[PET-MAD-S 1.6 (machine-learned potential)] N6Nb3Ta2Zr (Cm), neutral nitrogen vacancy (next to 5 Nb and 1 Zr), 36-atom cell, chemical potentials of the pure elements: formation enthalpy = 2.1 eV
[PBE+D2] Mo2SeTe3 (P3m1), neutral selenium-on-molybdenum antisite (next to 3 Se and 3 Te), 24-atom cell, chemical potentials of the pure elements (remark: doubtful: it includes the strain energy of another functional's geometry): formation enthalpy = 4.0 eV